DFT results

When IrSr4O6 (space group No. 167) (element: Sr) is calculated with harmonic phonons in HSE06 (with PBEsol+U's Born charges), the HSE06-calculated single-axis √⟨u²⟩ of Sr at T = 0 K is 0.0396 Å and the HSE06-calculated single-axis √⟨u²⟩ of Sr at T = 298 K is 0.083 Å.